Simulation summary

Calculations on the etch step *AlF + HF(g) → *AlF-F + H (on 1 O), where F is shared with Al (HF splitting its H-F bond; once the site has reacted with 1 HF) on bare α-Al2O3(1-102) slab (1.22 nm² cell) with r²SCAN+rVV10 yield a zero-point correction to the reaction energy (from the separated reactants to the product) of 0.14 eV.
With r²SCAN+rVV10, we obtain for the etch step (*O)SnF3 + H2O(g) → *OH + SnF3(OH)(g) (H2O breaking the last Sn-O back bond; once the site has reacted with 2 HF; Sn in place of the reacting Si atom; the site also has a dative bond to *OH) on OH-terminated SiO2(101) (α-cristobalite, single silanols, 4.9 OH nm⁻²) (1.63 nm² cell) (remark: other bonds change too) a zero-point correction to the reaction energy (from the separated reactants to the separated products) of 0.02 eV.
Calculations on the etch step CF3I(g) → CF2 (on 1 Al) + F (on 1 Al) + I (on 1 Al), where the CF2 is held only through its F, with no bond from its C to the surface (CF3I breaking its C-I bond) on bare (10-10)-oriented AlN substrate (0.93 nm² cell) with r²SCAN+rVV10 (remark: a far lower form of the product probably exists) yield a zero-point correction to the reaction energy (from the separated reactants to the product) of -0.11 eV.
With r²SCAN+rVV10, we obtain for the etch step F2(g) → F (on a further Si) + F (on the site's own Si), with the surface's Ge-Si (the named bond) parted, and Ge-H formed (the first reaction of F2 near the Si-Ge back bond of (*Ge)2(*GeH)SiH) on (100)-oriented Si0.5Ge0.5 with a 2×1 surface whose dimer atoms each carry one H (near the site: one Ge that starts bonded to Si at 2.39, Si at 2.40, Si at 2.44 and Ge at 2.45 Å, 1.22 nm² cell) (remark: one random arrangement of the alloy) a zero-point correction to the reaction energy (from the separated reactants to the product) of 0.04 eV.
With r²SCAN+rVV10, we obtain for the reaction C2H5* + H* → C2H6(g) (recombinative desorption) at two neighbouring top atoms (N-C2H5 and N-H) on otherwise hydrogen-covered InN(000-1) surface (H on three top atoms in four, 1.30 nm² cell) a zero-point correction to the reaction energy (to the separated products) of -0.13 eV.
Calculations on the etch step (*Ge)2GeF2 + F2(g) → (*Ge)GeF3 + *GeF (F2 breaking the Ge-Ge back bond; once the site has reacted with 1 HF) on Ge(111):H (1 H per top Ge) (1.25 nm² cell) with r²SCAN+rVV10 (remark: a ligand bridges two atoms, which the equation doesn't show; other bonds change too) yield a zero-point correction to the reaction energy (from the separated reactants to the product) of 0.03 eV.
With r²SCAN+rVV10, we obtain for the ligand transfer F* + TiCl4 → Cl* + TiFCl3, which hands Cl to a top Zr atom (originally bonded to 5 F and 3 O; already with 1 Cl in place of as many F) on fluorinated m-ZrO2(-111) with 18.0 F/nm² (1.33 nm² cell) (remark: the ligand ends on another atom; the starting surface has a lower form; the surface is metastable, as it has a lower form) a zero-point correction to the reaction energy (from the separated reactants to the separated products) of 0.00 eV.
With r²SCAN+rVV10, we obtain for the etch step F2(g) → F (on a further I) + F (on a further I), with none of the surface's bonds parted, and I-I formed (the first reaction of F2 near the Si-Si dimer bond of (*Si)2(*SiI)SiI) on Si(100)-(2×1), with one I on each dimer atom (1.18 nm² cell) (remark: includes the strain of a crowded layer) a zero-point correction to the reaction energy (from the separated reactants to the product) of 0.01 eV.
With r²SCAN+rVV10, we obtain for the reaction Zn-O + HF → Zn-F + H-O of one molecule with one Zn-O bond in amorphous Zn2SiO4 (at one 2.05 Å bond picked as typical, with the attacked Zn bonded to 4 O, and the leaving O to 1 Si and 2 Zn at angles of 104° and 116° to the bond) (remark: a learned potential made the glass; other bonds change too) a zero-point correction to the reaction energy (from the free gas and the empty glass) of 0.10 eV.
Calculations on the etch step *OH + *OH → *O + H2O(g) (H2O forming from OH and a neighbouring OH; once the site has reacted with 2 HF) on NiO (100) surface, no adsorbates (1.38 nm² cell) with r²SCAN+rVV10 (remark: no Hubbard U; the initial surface may have a lower form; the reference surface relaxed to a lower form) yield a zero-point correction to the reaction energy (to the separated products) of -0.14 eV.
Calculations on the reaction Si-O + H2O → Si-OH + H-O of one molecule with one Si-O bond in glassy TiSi2O6 (at one 1.61 Å bond picked as typical, with the attacked Si bonded to 4 O, and the leaving O to 1 Si and 1 Ti at an angle of 139° to the bond) with r²SCAN+rVV10 (remark: a learned potential made the glass; other bonds change too; the attacked bond doesn't fully break; counted from a lower form of the glass) yield a zero-point correction to the reaction energy (from the free gas and the empty glass) of 0.13 eV.
With r²SCAN+rVV10, we obtain for the etch step *GaCl + Cl2(g) → *GaCl-Cl + Cl (on 1 N), where Cl is shared with Ga (Cl2 splitting its Cl-Cl bond; once the site has reacted with 1 Cl2) on bare GaN(10-10) (0.99 nm² cell) (remark: other bonds change too; the product is barely a minimum; the product isn't quite the equation's) a zero-point correction to the reaction energy (from the separated reactants to the product) of 0.03 eV.